Calculated properties

When Sr$_{2}$NF (Fd$\bar{3}$m, #227) is calculated with OFR2 (remark: doubtful), the direction-averaged hole mass m$_{h}$ (harmonic mean) is 4.924 m₀.
In the lab, unstrained MgSiO3 (enstatite, Pbca) shows a band gap of 8.8 eV (300 K, normal-incidence specular reflectance). We ran HSE on akimotoite (MgSiO$_{3}$) (+3% biaxial strain parallel to (11$\bar{2}$0), zero out-of-plane strain) and found that its computed energy gap is 7.38 eV.
When Rb$_{2}$Na$_{2}$Ag$_{2}$SbP (Pm, #6) is calculated with GGA-PBEsol, the formation energy from the elements is -0.31 eV/atom.
We ran rev-vdW-DF2 on intermetallic Ti$_{3}$Ru$_{2}$Fe (P4/mmm, #123) (3 GPa) and found that its DOS near E$_{F}$ (about ±0.2 eV) is 0.345 states/eV per atom.
We ran optB88-vdW on intermetallic NbAu (P4/mmm, #123) and found that its DOS near E$_{F}$ (about ±0.2 eV) is 0.890 states/eV per atom and its average Fermi velocity is 5.204 10⁵ m/s.
When SrZnS2O8 (P-3) is calculated with r²SCAN, the computed smallest direct gap is 6.373 eV.
We ran SevenNet-l3i5 (machine-learned potential) on the lutetium bismuth oxide LuBiO$_{2}$ (R$\bar{3}$m, #166) and found that its formation energy from the elements is -2.46 eV/atom.
When intermetallic MnPt$_{6}$Ni$_{5}$ (Immm, #71) is calculated with r²SCAN, the DOS near E$_{F}$ (about ±0.4 eV) is 0.952 states/eV per atom, the spin polarization near the Fermi level is -51.58 % and the largest local magnetic moment (spin contribution) is 3.941 μB.